Calculated properties

Crystal  Symmetry  Functional  Remark  Electron effective mass m* [m0]
Cu₃AgNb₄O₁₂  P1  DFT (PBEsol)  -  1.04
Ca₆SeTe₅  C2/m  SOGGA11  doubtful  0.34